formula & system & functional & remark & isotropic part of the ³⁵Cl hyperfine interaction [MHz] & b(³⁵Cl) (with A∥ = a + 2b) [MHz] \\
\hline
monoclinic O$_2$Zr & Nb$_{\mathrm{Zr}}$-Cl$_{\mathrm{O}}$ associate, charge 0, spin 1, on the O site with 3 Zr at a mean 2.09 Å, about C1 symmetry, nucleus: Cl with 1 Nb at 2.36 Å, 2 Zr at 2.44 to 2.62 Å and 3 O at 2.65 to 2.71 Å, part of the defect, 2.36 Å from the atom with the most spin & PBEsol on HSE06 geometries & the isotropic part lacks core polarization; in a test radical the isotropic part was over 25% off the all-electron value & -1.79 & -1.02 \\